Calculations on SrLaNO [R3m] with r2SCAN yield a volume of 18.1 Å³ per atom. With r2SCAN, we obtain for Ta5Zn [P-62m] a volume of 17.8 Å³ per atom. Calculations on TiPd₇ [Fm3̄m] with MS-B86bl yield a volume of 14.8 Å³ per atom. Calculations on MgCd₂Zn₄O₇ [Cm] (-0.5% equibiaxial strain in (001)) with r2SCAN yield a volume of 10.6 Å³ per atom. With PET-MAD-S 1.6 (machine-learned potential), we obtain for Ti₄RuPd [P4/mmm] an elastic constant C44 of 83.93 GPa, a Poisson's ratio (Hill average) of 0.296, a longitudinal speed of sound in a polycrystal of 5.525 km/s, a transverse speed of sound in a polycrystal of 2.973 km/s and an elastic Debye temperature of 394.6 K. Calculations on Mg₄Bi [P3̄m1] with r2SCAN yield a density of 4.104 g/cm³, a mean distance to the nearest neighbour of 3.159 Å, a lattice constant a of 3.361 Å, a lattice constant c of 12.66 Å and a mean distance from the Mg site to its 12 nearest neighbours of 3.267 Å. Calculations on PtFe3 [R-3m] with HSE12s yield a density of states within about 0.2 eV of the Fermi level of 0.405 states/eV per atom, a spin polarisation near the Fermi level of -43.63 % and a largest spin moment on one atom of 3.561 μB. In the lab, PtFe3 (Cu3Au type, Pm-3m) shows an ordered moment of 2.7 μB (for Fe, 4.2 K, atomically ordered). With PBEsol, we obtain for Sr₃Al₂As₄ [C2/c] (+1.5% biaxial strain parallel to (100), zero out-of-plane strain) a lowest optical phonon at the zone centre (negative if imaginary) of 51.26 cm⁻¹. Calculations on Ag2HgSnS2Se2 [Fmm2] (-2.4% biaxial strain in the (001) plane) with PET-OMAD-S (machine-learned potential) yield a volume of 25.2 Å³ per atom. With HSE06, we obtain for NiCuSb₂ [P3̄m1] a lowest optical phonon at the zone centre (negative if imaginary) of 110.3 cm⁻¹. Calculations on Ti2NbMoN2 [Imm2] (on the lattice of Ti2VMoN2) with r²SCAN+D3(BJ)+SOC yield a calculated band gap of 0.00 eV. With r2SCAN, we obtain for NbCo₄Al [F4̄3m] (uniaxial strain ∥ [001]: -1.5%) a density of states within about 0.2 eV of the Fermi level of 1.165 states/eV per atom, an energy relative to the unstrained cell of 1.899 meV/atom and a uniaxial stress, positive in tension of -3.421 GPa.